{"compound": "BaMg3Si4O12", "space_group": "C2", "method": "HSE06", "computed least direct gap [eV]": 6.35, "computed band gap with spin-orbit coupling [eV]": 6.32}
{"compound": "Na4BaAs2", "space_group": "R-3m", "method": "HSE06", "computed least direct gap [eV]": 1.27}
{"compound": "LaBiF6", "space_group": "Amm2", "method": "HSE06", "computed least direct gap [eV]": 6.74}
{"compound": "PbSiF6", "space_group": "R-3m", "method": "HSE06", "computed least direct gap [eV]": 7.93}